Calculated properties

| crystal | symmetry | system | observed | method | remark | result |
|---|---|---|---|---|---|---|
| Mg4ZrAg5 | P4/mmm | - | - | r2SCAN+rVV10 | - | average DOS within approximately ±0.2 eV of the Fermi level 0.460 states/eV per atom |
| Zr2Hf2PtSe10 | P3m1 | - | - | r2SCAN+rVV10 | - | unit-cell parameter a 3.757 Å; unit-cell parameter c 30.29 Å; density 6.838 g/cm3; nearest-neighbor distance averaged over all atoms 2.646 Å; shortest Se–neighbor distance in the first coordination shell 2.522 Å; largest Se–ligand distance in the first coordination shell 2.688 Å |
| S | P3221 | at 1 GPa | S (native sulfur, Fddd) at ambient pressure: band gap = 2.6 eV (approximate) | HSE06+D3 | - | theoretical band gap 3.25 eV |
| ordered Sn0.5625Si0.4375 | P3m1 | at 2 GPa | - | hybrid DFT (HSE06) | - | average DOS within approximately ±0.4 eV of the Fermi level 0.107 states/eV per atom |
| Mg5NiIn | P4/mmm | - | - | DFT (LDA) | - | average DOS within approximately ±0.2 eV of the Fermi level 0.398 states/eV per atom |
| NpO2F2 | R-3m | - | - | HSE06+D3(BJ) | - | magnetic moment 0.20 μ_B/atom |
| Hf2FeIn | P4/mmm | - | - | SCAN | doubtful: it includes the strain energy of another functional's geometry | formation enthalpy -0.24 eV per atom |
| In5GaP4Sb2 | Pmm2 | (010) biaxial strain, ε = +0.8% | - | DFT (r2SCAN) | - | largest P–ligand distance in the first coordination shell 2.596 Å; lattice strain Δd/d_0 of the (010) planes -0.505 % |